{"formula": "rhombohedral In₅NSb₄", "sg": "R3m", "xc": "LDA", "density of states within about 0.2 eV of the Fermi energy [states/eV per atom]": 0.185}
{"formula": "orthorhombic Ni₂W₃", "sg": "Immm", "xc": "AM05", "density of states within about 0.2 eV of the Fermi energy [states/eV per atom]": 0.709}
{"formula": "simple cubic bismuth", "sg": "Pm-3m", "xc": "PBE+D3(BJ)", "density of states within about 0.2 eV of the Fermi energy [states/eV per atom]": 0.536, "mean Fermi velocity ⟨vF⟩ [10⁵ m/s]": 17.11}
{"formula": "orthorhombic Li₃AgAuF₅", "sg": "Imm2", "xc": "LDA", "remark": "doubtful", "density of states within about 0.2 eV of the Fermi energy [states/eV per atom]": 0.217}
{"formula": "tetragonal HfNbO₄", "sg": "P-4m2", "xc": "LDA", "density of states within about 0.2 eV of the Fermi energy [states/eV per atom]": 0.631}
{"formula": "orthorhombic ordered Au₃Sn₀.₅Ge₀.₅", "sg": "Pmm2", "xc": "PBEsol", "density of states within about 0.2 eV of the Fermi energy [states/eV per atom]": 0.281}
{"formula": "trigonal CuSb₂GaS₅", "sg": "P3m1", "xc": "LDA", "density of states within about 0.2 eV of the Fermi energy [states/eV per atom]": 0.186}
{"formula": "BaSrNb2O6", "sg": "Fm-3m", "xc": "LDA", "density of states within about 0.2 eV of the Fermi energy [states/eV per atom]": 0.239, "Hill shear modulus [GPa]": 96.33, "modulus of elasticity (Hill average) [GPa]": 249.5, "νH": 0.295, "polycrystalline longitudinal sound velocity [km/s]": 7.138, "polycrystalline shear wave velocity [km/s]": 3.848}